Calculated properties

SrCa2LaIr (P4/mmm), Sc substituting for Sr, 16.7% Sc by r2SCAN => a 5.756 Å, c 5.500 Å, doped-site bond distance d_avg, averaged over the 12 nearest neighbours 3.881 Å, relative variation of the volume per atom -1.721 %
Cu₂LaMgSi₂ (C2/m) by r2SCAN => a 7.179 Å, lattice parameter b 4.144 Å, c 7.162 Å